Calculated properties

PdNiCo2GeSi3 (Pm) ((2+2) SL) was studied in DFT (PBEsol), where its atomic volume equals 12.6 Å³ per atom.

Within rSCAN, A15 Nb3Pt (Pm-3n) is found to have a density of states N(E) averaged over approximately E_F ± 0.4 eV of 1.059 states/eV per atom.